Compound & Symmetry & System & Method & Surface energy γ [J/m^2] \\
\hline
Ni3AgZn4 & Cmmm, No. 65 & (010) slab, 12.0 Å thick film & GGA-PBEsol & 1.98 \\
Ga3PSb2 & Imm2, No. 44 & (010) slab, 6.3 Å thick film & PET-OMat-S (machine-learned potential) & 0.48 \\